Computed values

Ni at the coincidence interface of Ir(111) with Ti-terminated TiN(111), most stable site, one solute atom per 1.02 nm², matched at 16:13 surface cells, rotated by 13.9°, TiN strained by 0.8% and 0.8% by r²SCAN (remark: an idealized interface, with no sites tried inside the TiN) => minimum Ni-Ir distance from the solute 2.62 Å, Bader charge of the Ni solute 0.33 e, Hirshfeld-partitioned magnetic moment of solute Ni 0.00 Bohr magnetons, Voronoi volume of the Ni solute 13.7 Å^3